First-principles data

Q: What does optB88-vdW on rev-vdW-DF2 geometries give for an ordered monolayer of the alcohol C4H10O (R-OH → RO* + ½ H2, R = butyl) on pristine (0001) facet of Ru (remark: not checked against measurements; a small difference, which magnifies errors)?
A: The differential reaction energy per molecule from 3.97 to 4.54 molecules/nm² (negative = favorable) is -1.0 eV and the differential reaction energy per molecule from 4.54 to 5.29 molecules/nm² (negative = favorable) is -1.1 eV.

Q: What does rev-vdW-DF2//r2SCAN+rVV10 give for an inhibitor layer of butylamine (bound by BuNH2 → C4H10N* + ½ H2) on clean (111) surface of copper (A = 1.48 nm² per cell) (remark: r2SCAN+rVV10 missed its lab check on layers' densities and losses)?
A: The ΔE per molecule added, θ = 4 → 4.7 nm⁻² is 0.02 eV and the ΔE per molecule added, θ = 4.7 → 5.4 nm⁻² is 0.10 eV.

Q: What does HSE06-D3(BJ)//r2SCAN+rVV10 give for an inhibitor layer of isopropanol (bound by iPrOH + OH* → C3H7O* + H2O) on amorphous HfO$_2$ surface with an OH density of 6.7 nm⁻² (A = 1.19 nm² per cell) (remark: r2SCAN+rVV10 missed its lab check on layers' densities and losses; one patch of a glass that a learned potential made)?
A: The ΔE per molecule added, θ = 0 → 0.8 nm⁻² is -0.26 eV, the ΔE per molecule added, θ = 0.8 → 1.7 nm⁻² is -0.28 eV, the ΔE per molecule added, θ = 1.7 → 2.5 nm⁻² is -0.26 eV, the ΔE per molecule added, θ = 2.5 → 3.3 nm⁻² is 0.04 eV and the ΔE per molecule added, θ = 3.3 → 4.2 nm⁻² is -0.17 eV.

Task: estimate the r2SCAN+rVV10 on rev-vdW-DF2 geometries result for an ordered monolayer of the thiol C12H23F3S (R-SH → RS* + H*, R = 12,12,12-trifluorododecyl, H* on a surface anion) on bare (0001)-oriented α-Al$_2$O$_3$ substrate (remark: not checked against measurements; a small difference, which magnifies errors).
Answer: differential reaction energy per molecule from 2.56 to 3.41 molecules/nm² (negative = favorable) -2.6 eV

Q: What does r2SCAN+rVV10 on rev-vdW-DF2 geometries give for an ordered monolayer of the phosphonic acid C8H19O3P (R-PO(OH)2 → RPO3* + H2, R = octyl) on bare TiN(100) surface (remark: not checked against measurements; a small difference, which magnifies errors)?
A: The differential reaction energy per molecule from 3.20 to 3.74 molecules/nm² (negative = favorable) is -1.8 eV and the differential reaction energy per molecule from 3.74 to 4.48 molecules/nm² (negative = favorable) is -3.0 eV.

Q: What does ωB97M-V//r2SCAN+rVV10 give for an inhibitor layer of benzaldehyde (bound by benzaldehyde + H* → C7H7O*) on amorphous SiO$_2$ surface with an OH density of 4.1 nm⁻² (A = 1.45 nm² per cell) (remark: r2SCAN+rVV10 missed its lab check on layers' densities and losses; one patch of a glass that a learned potential made; the slab has a lower form; this layer may not form)?
A: The ΔE per molecule added, θ = 0 → 0.7 nm⁻² is -1.03 eV, the ΔE per molecule added, θ = 0.7 → 1.4 nm⁻² is -0.57 eV, the ΔE per molecule added, θ = 1.4 → 2.1 nm⁻² is -0.56 eV, the ΔE per molecule added, θ = 2.1 → 2.8 nm⁻² is -0.82 eV, the ΔE per molecule added, θ = 2.8 → 3.4 nm⁻² is -0.62 eV and the ΔE per molecule added, θ = 3.4 → 4.1 nm⁻² is 0.34 eV.

Task: estimate the optB88-vdW on rev-vdW-DF2 geometries result for an ordered monolayer of the alkyne C14H26 (R-C≡CH → RCC* + ½ H2, R = dodecyl) on pristine (110) facet of Mo (remark: not checked against measurements; a small difference, which magnifies errors).
Answer: differential reaction energy per molecule from 3.58 to 4.09 molecules/nm² (negative = favorable) -4.0 eV and differential reaction energy per molecule from 4.09 to 4.77 molecules/nm² (negative = favorable) -4.5 eV

Task: estimate the optB88-vdW//r2SCAN+rVV10 result for an inhibitor layer of octylphosphonic acid (bound by OctPO3H2 → PC8H18O3* + ½ H2) on clean (110) surface of tungsten (A = 1.48 nm² per cell) (remark: r2SCAN+rVV10 missed its lab check on layers' densities and losses; its electronic state is in doubt).
Answer: ΔE per molecule added, θ = 4.7 → 5.4 nm⁻² -2.40 eV and ΔE per molecule added, θ = 5.4 → 6.1 nm⁻² -0.59 eV